Computed values

r²SCAN run on YAs3O9 (space group Cc) (remark: signs depend on the cell's orientation) finished: ions' part of the Pockels coefficient (r42) = -0.82 pm/V, ions' part of the Pockels coefficient (r23) = -0.81 pm/V, ions' part of the Pockels coefficient (r33) = 0.65 pm/V, ions' part of the Pockels coefficient (r11) = -0.53 pm/V, ions' part of the Pockels coefficient (r13) = 0.64 pm/V, ions' part of the Pockels coefficient (r62) = 0.39 pm/V
r²SCAN+SOC run on CaMgSn (space group Pnma, No. 62) (remark: The undoped crystal's own electrons and holes change the coefficient by 10 μV/K or more up to 10²⁰ per cm³ at 300 K, up to 10²⁰ at 600 K and up to 10²⁰ at 900 K, and the second set's often at heavier doping and lower temperature too. Those values, of which some even have their sign reversed, hang on the overlap, and on giving electrons and holes the same relaxation time. r2SCAN can close a real gap. HSE06 gives these bands no gap) finished: undoped conductivity over relaxation time (a, 300 K) = 7.1 ×10¹⁸ per Ω m s, undoped conductivity over relaxation time (a, 600 K) = 9.3 ×10¹⁸ per Ω m s, undoped conductivity over relaxation time (a, 900 K) = 13 ×10¹⁸ per Ω m s, undoped conductivity over relaxation time (b, 300 K) = 5.2 ×10¹⁸ per Ω m s, undoped conductivity over relaxation time (b, 600 K) = 8.9 ×10¹⁸ per Ω m s, undoped conductivity over relaxation time (b, 900 K) = 15 ×10¹⁸ per Ω m s